When the (102) surface of Nb2CoOsSn2 (I-42d) is calculated with r²SCAN, the surface formation energy is 1.97 J m⁻².
We ran r²SCAN on the (110) surface plane of Ca<sub>5</sub>Mg<sub>4</sub>V<sub>6</sub>O<sub>24</sub> (Fddd, orthorhombic) and found that its surface formation energy is 1.08 J m⁻².
We ran r²SCAN on the (010) surface plane of GaSiAs (Imm2, orthorhombic) and found that its surface formation energy is 0.72 J m⁻².
We ran r²SCAN on the (103) surface of ThSiO4 (I41/a) and found that its surface formation energy is 1.18 J m⁻².
When the (0001) surface plane of PmCd<sub>2</sub>F<sub>7</sub> (P6<sub>3</sub>/mmc, hexagonal) is calculated with r2SCAN+rVV10, the surface formation energy is 0.75 J m⁻².
We ran r²SCAN on the (100) surface plane of Pb<sub>3</sub>Hf<sub>2</sub>O<sub>10</sub> (P2<sub>1</sub>/c, monoclinic) and found that its surface formation energy is 1.12 J m⁻².
We ran r²SCAN on the (10-14) surface of AgAuAl2O4 (R-3m) and found that its surface formation energy is 1.00 J m⁻².
We ran r²SCAN on the (01-18) surface plane of Ba<sub>2</sub>AlNbO<sub>6</sub> (R-3m, rhombohedral) (remark: may be polar) and found that its surface formation energy is 2.00 J m⁻².
We ran r²SCAN on the (11-23) surface plane of Ba<sub>2</sub>Pt<sub>3</sub>Ag<sub>8</sub>Cd<sub>6</sub> (R-3m, rhombohedral) and found that its surface formation energy is 0.84 J m⁻².
We ran r²SCAN on the (100) surface plane of pyrite-type PtP<sub>2</sub> and found that its surface formation energy is 1.60 J m⁻².
We ran r2SCAN+rVV10 on the (321) surface of Mg4Ga6Se13 (I-43m) (remark: perhaps lowered by a distortion) and found that its surface formation energy is 0.39 J m⁻².
We ran r²SCAN on the (11-1) surface plane of Lu<sub>2</sub>WO<sub>6</sub> (P2/c, monoclinic) and found that its surface formation energy is 1.20 J m⁻².
We ran r²SCAN on the (105) surface plane of Ca<sub>3</sub>Cu<sub>2</sub>Al<sub>2</sub>O<sub>5</sub>S<sub>2</sub> (I4/mmm, tetragonal) (remark: may be polar) and found that its surface formation energy is 1.20 J m⁻².
We ran r²SCAN on the (010) surface plane of ScZrAl<sub>19</sub>B<sub>42</sub> (Pm, monoclinic) and found that its surface formation energy is 1.54 J m⁻².
We ran r2SCAN+rVV10 on the (10-2) surface plane of Bi<sub>2</sub>MgTe<sub>4</sub> (C2/m, monoclinic) and found that its surface formation energy is 0.40 J m⁻².
We ran r²SCAN on the (212) surface plane of TaRh<sub>2</sub>Pt (P4/mmm, tetragonal) and found that its surface formation energy is 2.68 J m⁻².